DFT results

Formula & Space group & System & Method & Remark & Result \\
\hline
NH$_3$ on the (111) surface of molybdenum & - & - & r²SCAN+rVV10//rev-vdW-DF2 & the same calculation in rev-vdW-DF2 missed its lab check & adsorption energy (negative if bound) -1.20 eV \\
zirconium-doped wurtzite AlN (6.25% of the cation sites) with 2.08% compensating cation vacancies & - & (0001) film at +1% biaxial strain, one quasi-random Al44Zr3N48 cell & DFT (PBEsol) & not checked against measurements & lattice constant a 3.189 Å; lattice constant c 4.921 Å \\
5-monolayer-thick WSe$_2$ film stacked AbA/BcB/AbA/BcB/AbA & - & sites lettered from the bottom, anions in capitals & r²SCAN+rVV10 & not checked against measurements & conduction band minimum relative to the vacuum above (at 0.56 of the way from Γ to K) -3.786 eV; share of the conduction band minimum on layer 1 from the bottom 9 %; share of the conduction band minimum on layer 2 from the bottom 22 %; share of the conduction band minimum on layer 3 from the bottom 37 %; share of the conduction band minimum on layer 4 from the bottom 22 %; share of the conduction band minimum on layer 5 from the bottom 9 % \\
monoclinic hafnium(IV) oxide & P2$_1$/c, No. 14 & boron incorporated on the oxygen sublattice (B$_{\mathrm{O}}$), on the 4e site with 3 Hf + 1 O neighbours at a mean 2.19 Å & DD-RSH-CAM & - & distance from the B atom to its nearest neighbour, O (charge 0) 1.48 Å; displacement of the B atom from the lattice site (charge 0) 1.19 Å; distance from the B atom to its nearest neighbour, O (charge -1) 1.56 Å; displacement of the B atom from the lattice site (charge -1) 1.19 Å; distance from the B atom to its nearest neighbour, Hf (charge -3) 2.16 Å; displacement of the B atom from the lattice site (charge -3) 0.95 Å \\
(0001) LaF$_3$ & - & reaction La* + 3 F* + SiCl4(g) → La vacancy + LaF2Cl(g) + SiFCl3(g) at a top La atom (originally bonded to 9 F), 1.33 nm² cell & ωB97M-V//r²SCAN+rVV10 & r2SCAN+rVV10 missed its lab check on which materials etch & overall reaction energy per atom removed 5.97 eV \\
3C-SiC & F-43m & B on Si's site, 3C polytype, charge 0, spin 1/2, about C3v symmetry, nucleus: Si with 4 C at 1.86 to 1.90 Å, 1.86 Å from the atom with the most spin, mean of 3 alike & r²SCAN on HSE06 geometries & the isotropic part lacks core polarization & isotropic ²⁹Si hyperfine coupling a 25.9 MHz; axial ²⁹Si hyperfine coupling b (A∥ = a + 2b) 0.57 MHz \\
wurtzite aluminium nitride & P6$_3$mc, No. 186 & carbon–hydrogen defect pair (C$_{\mathrm{N}}$–H$_{\mathrm{i}}$), charge -1, spin 1/2, about Cs symmetry & r²SCAN on HSE06 geometries & this charge is never the stable one & net spin on all the Al atoms 0.17 electrons; net spin on all the C atoms 0.24 electrons; net spin on all the H atoms 0.39 electrons; net spin on all the N atoms 0.19 electrons \\
pristine Ru(0001) & - & tetraisopropoxohafnium adsorbed, 1.57 nm² cell, gas at 10 Pa & transition-state theory on rev-vdW-DF2//r²SCAN+rVV10 & this method missed its lab check on desorption & log10 of the equilibrium fractional coverage by the intact molecule, ignoring reactions (250 °C) 0.0 \\
underdense amorphous InGaZnO$_4$ of density 5.53 g/cm³ & - & O atom (bonded to 2 Ga and 1 Zn; 3.45 Å from the defect) at interstitial H (charge +1; as a hydroxyl; nearest metals Zn at 2.5 Å, Ga at 2.5 Å, Zn at 2.5 Å, Ga at 2.7 Å and Zn at 3.0 Å) & r2SCAN meta-GGA & not checked against measurements; a learned potential made the glass; without the cell's charged background, about 0.2 eV higher per unit of positive charge; with the core hole its sign may differ & initial-state O 1s binding-energy shift (relative to its element's mean in the defect-free film) 0.23 eV; initial-state O 1s binding-energy shift (relative to the same atom without the defect) 0.22 eV \\
ordinary oxygen site in the vicinity of the interface of amorphous HfO$_2$ on amorphous InGa$_3$Zn$_2$O$_8$ & - & 5.5 Å into the amorphous HfO2 from interface 2, total charge +1, reaction: O-H → H on another O, sought towards the channel's middle & HISS + transition-state theory with a kT/h prefactor & one path at one site in one model; not checked against measurements & log10 of the zero-point-corrected reverse rate per second (at 125 °C) 3.5; log10 of the zero-point-corrected reverse rate per second (at 400 °C) 7.5 \\
β-Si3N4 & P63/m & Hf on Si's site next to Mg on Si's site, charge 0, C1 symmetry, local vibrational mode: the 2nd highest of 4, mostly of atoms other than the defect's Mg & RPBE at r²SCAN's lattice & may lie within the host's longitudinal optical band & harmonic wavenumber 1157 cm-1 \\
gaseous CuCp(py) & - & name: (cyclopentadienyl)(pyridine)copper & binary-encounter-Bethe (BEB) theory on Hartree-Fock orbitals with an ωB97M-V threshold & not checked against measurements; its ionization threshold is unsure; Hartree-Fock's electronic state may differ from DFT's & peak total electron-impact ionization cross section 25.9 Å²; electron energy at the peak of the ionization cross section 82 eV \\
amorphous SiO2 with 4.1 OH per nm² & - & RuO4 adsorbed on a full inhibitor layer of butanoic acid (bound by nPrCOOH + OH* → C4H7O2* + H2O; 3.4 per nm²), less one molecule per cell,, 1.45 nm² cell, gas at 10 Pa & transition-state theory on rev-vdW-DF2//r²SCAN+rVV10 & not checked against measurements; one patch of a glass that a learned potential made; the slab has a lower form; with estimated vibrations & log10 of the equilibrium fractional coverage by the intact molecule, ignoring reactions (250 °C) -8.5 \\
gas-phase reaction Al(CH3CH(CH3)O)(CH3)2 + cyclo[NHSiH2NHSiH2] → Al(NHSiH2NHSiH2CH3)(CH3CH(CH3)O)(CH3) & - & second reactant: a molecular model of a silazane ring of two Si; surface modeled: silicon nitride & r²SCAN-D4//ωB97X-D3(BJ) & not checked against measurements; a structure keeps a stray imaginary mode & activation enthalpy at 298 K (from separated reactants, singlet path) -35.7 kJ/mol \\
zinc blende GaN with Ca on 12.5% of the cation sites and Si on 12.5% of the cation sites & - & stress-free, one quasi-random Ga36Ca6Si6N48 cell & DFT (PBEsol) & not checked against measurements & lattice constant a 4.540 Å \\
amorphous gallium zinc oxide with an atomic Ga:Zn ratio of 1:2 & - & Ga atom (bonded to 4 O; 2.05 Å from the defect) at an O vacancy (charge +2; the missing O was bonded to 2 Ga and 2 Zn; nearest metals Ga at 2.1 Å, Zn at 2.4 Å, Zn at 2.8 Å, Ga at 3.0 Å and Zn at 3.4 Å) & LAK on r²SCAN geometries & such values missed their lab check; a learned potential made the glass; includes a lasting rearrangement of the glass & quadrupole coupling C_Q of ⁷¹Ga 15.8 MHz \\